Computed values

P replacing S (site 1 of 3) in a sheet of Nb2FeS6 (1 out of 18) was studied in r2SCAN (remark: doubtful: the cell's symmetry or starting geometry may have kept it from a lower structure), where its mean density of states in a window of roughly ±0.4 eV centred on EF equals 0.243 states/eV per atom, its degree of spin polarisation around EF equals -33.44 %, its M_tot per cell equals 6.896 μ_B and its maximum site-projected spin moment equals 2.649 μ_B.
Cr replacing Cu in AlCu2Ti (Fm-3m) (1 out of 16) was studied in r2SCAN, where its mean density of states in a window of roughly ±0.4 eV centred on EF equals 0.409 states/eV per atom.
Within PBEsol, VNb2HfN4 (P3m1) is found to have a mean density of states in a window of roughly ±0.4 eV centred on EF of 0.321 states/eV per atom.
Pt substituting for Ti in MoSi2-type Ti2Pd (I4/mmm) (1 in 18) was studied in r2SCAN, where its mean density of states in a window of roughly ±0.4 eV centred on EF equals 0.819 states/eV per atom.
Within HSE06, a neutral Zr vacancy (4-fold site) in Zr4SiC2 (P21/m) (28-atom supercell) is found to have a mean density of states in a window of roughly ±0.4 eV centred on EF of 0.405 states/eV per atom.
Ni replacing Zn in Ga3Zn3V (R-3m) (1 out of 12) was studied in r2SCAN, where its mean density of states in a window of roughly ±0.4 eV centred on EF equals 0.258 states/eV per atom.
Au substituting for Zn (site 2 of 5) in Ca2Zn7Ga (P-4m2) (14.3% Au) was studied in PBEsol, where its mean density of states in a window of roughly ±0.4 eV centred on EF equals 0.420 states/eV per atom.
Within PBEsol, Hf replacing Fe in CsCl-type iron monosilicide (1 out of 16) is found to have a mean density of states in a window of roughly ±0.4 eV centred on EF of 0.562 states/eV per atom, a degree of spin polarisation around EF of 8.43 %, a M_tot per cell of 1.684 μ_B and a maximum site-projected spin moment of 0.184 μ_B.
A neutral Hf vacancy (next to 3 S, 1 Se and 2 Te) in ordered HfS1.25Se0.5Te0.25 (Cm) (24-atom supercell) was studied in r2SCAN+rVV10 (remark: doubtful: the average over energy may be far from the value at the Fermi level itself, and can even change the other way), where its mean density of states in a window of roughly ±0.4 eV centred on EF equals 0.029 states/eV per atom.
Within LDA, S replacing Te in ordered ScTe0.5Se0.5 (P63/mmc) (1 out of 8) is found to have a mean density of states in a window of roughly ±0.4 eV centred on EF of 0.500 states/eV per atom.
Ni substituting for Fe in FePd7 (Fm-3m) (1 in 4) was studied in HSE06, where its mean density of states in a window of roughly ±0.4 eV centred on EF equals 0.578 states/eV per atom, its degree of spin polarisation around EF equals -71.08 %, its M_tot per cell equals 22.64 μ_B and its maximum site-projected spin moment equals 3.857 μ_B.
In2PdZr (P4/mmm) was studied in r2SCAN-L, where its mean density of states in a window of roughly ±0.4 eV centred on EF equals 0.459 states/eV per atom.